1. the aqueous equilibrium [Sn(C2H3O2)(OH)3(H2O)2] + C2H4O2 ⇌ [Sn(C2H3O2)2(OH)2(H2O)2] + H2O, ligand, in any protonation state: acetate: LC-ωPBE-D3(BJ)/SMD//B3LYP-D4 with no outer waters (remark: not checked against measurements, and ωB97M-V/SMD's mean absolute error on binding constants is 9.3 log units) log K value for the reaction at 25 °C 2.2
2. ZrSiO4 in I41/amd, Al on Si's site next to F on O's site, charge -1, spin 1/2, about Cs symmetry, nucleus: F with 1 Al at 1.74 Å and 2 Zr at 2.25 to 2.36 Å, part of the defect, 2.25 Å from the atom with the most spin: HSE06 (remark: in a test radical the isotropic part was over 25% off the all-electron value) isotropic ¹⁹F hyperfine coupling constant -10.7 MHz, axial component b of the fluorine-19 hyperfine interaction (A∥ = a_iso + 2b) 19.1 MHz
3. diamond(111), with one H on each top C atom, after adsorbing 1.1 O per nm², removal of one surface atom as CO(g), 0.88 nm² cell: r²SCAN+rVV10 (remark: not checked against measurements; an upper bound) energy of removal at the most favourable site found, using surface ligands where any are needed 4.93 eV
4. reaction SiI3N(C(CH3)(NCH3))(CH3)* → Me-amd* + SiI3* on Ni/Si-terminated NiSi(010) (axes b < a < c), Me-amd: N,N'-dimethylacetamidinate: harmonic transition-state theory on rev-vdW-DF2 (remark: this method missed its lab check on barriers; a lower, chelated state may have been missed; the path may rise further; only an estimate, as no saddle converged; further bonds break past the saddle) log10 of the forward rate constant in s⁻¹ at 200 °C 8.1, log10 of the forward rate constant in s⁻¹ at 300 °C 8.9, log10 of the forward rate constant in s⁻¹ at 400 °C 9.5
5. amorphous GaZnO_x (Ga/Zn = 5/1), H atom (neighbours Ga at 1.55 Å (which has 4 O), Ga at 2.20 Å (3 O); nearest O at 2.56 and 2.61 Å) at an O vacancy holding one H (charge -1; as H on metal; the missing O was bonded to 3 Ga; nearest metals Ga at 1.9 Å, Ga at 2.0 Å, Ga at 2.5 Å, Ga at 2.9 Å and Zn at 3.0 Å): LAK on r²SCAN geometries (remark: such values missed their lab check, which had only other elements; a learned potential made the glass; metals trap two of the electrons; includes a lasting rearrangement of the glass) ²H C_Q 0.085 MHz, quadrupolar asymmetry parameter ηQ 0.07
6. bilayer of GaSe-type Ga2SSe (S-Ga-Ga-Se from the bottom) midway between AbbA BccB and AbbA CaaC stacking, sites lettered from the bottom, anions in capitals: optB86b-vdW (remark: not checked against measurements) potential step (top vacuum minus bottom vacuum) 503.5 mV
7. ruthenium monosilicide in #221, palladium diffusing by the vacancy mechanism, on Ru's site, paired with a vacancy of Ru: optB86b-vdW on r²SCAN geometries (remark: not checked against measurements; may not be converged with the cell's size) binding energy of the solute–vacancy pair (positive values mean binding) 0.33 eV
8. amorphous InZnO_x (In/Zn = 1/3), O atom (bonded to 3 In and 1 Zn; 3.97 Å from the defect) at an O vacancy holding one H (charge -1; as H on metal; the missing O was bonded to 2 In and 1 Zn; nearest metals Zn at 1.9 Å, In at 2.1 Å, In at 2.2 Å, Zn at 2.6 Å and Zn at 2.9 Å): HSE06 on r²SCAN geometries (remark: such values missed their lab check; a learned potential made the glass; it may ionize in a larger cell; metals trap two of the electrons, and in HSE06 such forms are almost never as stable as charge +1) ¹⁷O NMR quadrupolar coupling parameter C_Q -1.77 MHz
9. SiH3CH3 on Si-terminated tetragonal WSi2(112) with 6.4 preadsorbed Br atoms per nm², 1.24 nm² cell: RPBE//rev-vdW-DF2 (remark: the same calculation in rev-vdW-DF2 missed its lab check on clean surfaces; the surface itself rearranges; the layer has a lower arrangement that the search missed) chemisorption or physisorption energy (negative if bound) 0.14 eV, shift in adsorption energy vs. the clean surface (positive if weaker) -0.01 eV
10. Ta_2 cluster on the clean NiAl(110) surface, lowest form found, unreacted with the surface: RPBE (remark: the same calculation in r2SCAN+rVV10 missed its lab check) energy gain per atom on clustering of isolated adatoms (positive if clustering is favorable) 0.54 eV, binding energy of one atom to the rest of the adsorbed cluster, relative to an isolated adatom (positive if bound) 1.07 eV, E_f/atom, referenced to the bulk metal 2.40 eV, average binding energy per atom of the supported cluster, free-atom reference (positive = bound) 5.07 eV
11. GaN, Tc incorporated on the Ga sublattice, charge +1, spin 1/2, about Cs symmetry, nucleus: Ga with 4 N at 1.94 to 1.98 Å, 3.26 Å from the atom with the most spin: DD-PBE0 on HSE06 geometries ⁶⁹Ga quadrupolar coupling constant CQ 11.3 MHz, spin density integrated over the atom's Voronoi cell 0.007 electrons
12. β-phase Si3N4 (0001) surface with areal densities of 6.0 NH2/nm² and 6.0 NH/nm², band of the bend of CH bonded to two C and Ru (mixed with the C-C stretch of CH bonded to two C and Ru; the highest in wavenumber of 7 such; 2 modes per cell) at the reacting site after the step Ru(chd)(CO)3 → Ru(chd)(CO)2* + CO (chd = 1,3-cyclohexadiene), 1.5 nm² cell: r²SCAN+rVV10 (remark: not checked against measurements; the product may have lower forms) out-of-plane IR intensity per cell 0.0 km/mol
13. interstitial H in amorphous In2O3 (in cells of 150 atoms), mean over sites: HISS (remark: a learned potential made the glass; not checked against measurements) lowest single-hop barrier for proton transfer to another O, charge +1 0.85 eV
14. Al3Ni2 in #164, manganese diffusing by the vacancy mechanism, on Al's site, paired with a vacancy of Al, rich limits set by the pure elements or spontaneous vacancies, ignoring other compounds: r2SCAN (remark: this method missed its lab check; an upper bound; diffusion in real samples may be far faster) activation energy of diffusion with equilibrium vacancies, Ni-rich 2.88 eV, activation energy of diffusion with equilibrium vacancies, Al-rich 3.94 eV
15. vacant N site near the interface of Si3N4 on both polar faces of Al0.25Ga0.75N, 1.4 Å into the Al0.25Ga0.75N from interface 1, the metal face, (0001), of Al0.25Ga0.75N against Si3N4: r2SCAN (remark: one site in one model; the same calculation in HSE06 missed its lab check) +3/+1 CTL relative to the Al0.25Ga0.75N VBM 0.09 eV, +1/0 CTL relative to the Al0.25Ga0.75N VBM 2.60 eV, 0/-1 CTL relative to the Al0.25Ga0.75N VBM 2.90 eV
16. monoclinic hafnium dioxide in #14, Al_Hf-Cu_i associate, charge +3, spin 1/2, about C1 symmetry: DD-PBE0 on HSE06 geometries total net spin on aluminum atoms 0.00 electrons, total net spin on copper atoms 0.00 electrons, total net spin on hafnium atoms -0.03 electrons, total net spin on oxygen atoms 1.03 electrons